Computed values

Compound & Symmetry & Case & Theory & Remark & Result \\
\hline
GeSi$_{5}$N$_{8}$ & Pm & neutral vacancy on the silicon sublattice (site 3 of 5), 28 atoms/cell & DFT (PBE) & doubtful: the moment doesn't fit the electron count, so bands are partly filled on this k-mesh & theoretical largest gap near E$_{F}$ 3.035 eV; theoretical electronic gap between occupied and empty levels 0.000 eV \\
NbMn & Cmmm & (010) slab, 11.3 Å thick layer & DFT (PBE) & - & electronic density of states near the Fermi level (within about 0.2 eV) 1.019 states/eV per atom; spin polarization near the Fermi level 12.29 %; maximum local spin moment 2.054 Bohr magnetons \\